Task: estimate the HSE result for Sc4Mn2Fe2Si3Ge (space group Pm, #6) (-1.5% biaxial strain in the (010) plane).
Answer: calculated band gap 0.00 eV

Task: estimate the GGA-PBEsol result for Hg3Cu7 (space group C2/m) (+3% uniaxial strain along [001]).
Answer: calculated band gap 0.00 eV

Task: estimate the GW (G0W0@r2SCAN) result for Li2TiF6 (space group P42/mnm) (+1.6% biaxial strain in the (100) plane).
Answer: calculated band gap 8.78 eV

Q: What does HSE give for Pb2GaNbO6 (space group Fm-3m, #225)?
A: The calculated band gap is 3.81 eV.